1. clean AlN(10-10) surface, ordered monolayer of the carboxylic acid C12H22O2 (R-COOH → RCOO* + H*, R = undec-10-enyl, H* on a surface anion), 2-molecule cell, 4.32 molecules/nm²: rev-vdW-DF2 (remark: this kind of calculation missed its lab check; such changes were mostly too negative) work function shift ΔΦ on coating (vacuum-level step, excluding band bending) -0.72 eV
2. Ni on the Ti sublattice at the (113) twin in C54 TiSi₂, 1.4 at./nm² of solute, a < b < c: LAK + Landauer transport (remark: the same calculation in r2SCAN missed its lab check on pure metals' clean boundaries; may not be converged) change in specific resistance relative to the clean grain boundary 0.090 fΩ m², specific resistance 1.75 fΩ m², average reflection probability R 51.4 %, area-normalised Landauer conductance, G/A 0.2939 ×10¹⁵ S/m²